Calculated properties

Sb substituting for Sn (Sb_Sn) in Ge7Si5Sn2 [I-4m2] (1 in 4) was studied in BEEF-vdW, where its calculated largest energy gap near the Fermi level equals 0.252 eV and its calculated energy of the lowest unoccupied state relative to the highest occupied state equals 0.000 eV. Within DFT-HSE06, a neutral interstitial O atom (O_i) in As2B5PSb2 [Imm2] (50-atom cell) is found to have a calculated largest energy gap near the Fermi level of 1.113 eV and a calculated energy of the lowest unoccupied state relative to the highest occupied state of 1.113 eV.